DFT results

We ran r2SCAN+rVV10 on the Cu (001)/calcium hexaboride-type LaB6 (111) interface and found that its work of separation is 2.29 J/m², its work of adhesion (at most twice the metal's surface energy) is 2.29 J/m², its contact angle is 82 degrees and its spacing is 1.62 Å.
When I-42d CuInSe2(101) on I-42d CuInS2(101), fit 2 is calculated with r2SCAN+rVV10, the work of separation is 1.35 J/m², the shortest distance across is 2.24 Å and the interface dipole is -0.17 eV.
When Pca21 Bi2MoO6(100) on Fd-3m Si(100) is calculated with r2SCAN+rVV10, the work of separation is 2.23 J/m², the shortest distance across is 1.63 Å and the interface dipole is 0.76 eV.
When the Mo (110)/HfO2 (110) (polar orthorhombic hafnia type) interface is calculated with r2SCAN+rVV10 (remark: this method failed a lab check: a work of adhesion's change between two substrates), the work of separation is 1.98 J/m², the work of adhesion (at most twice the metal's surface energy) is 1.98 J/m² and the contact angle is 114 degrees.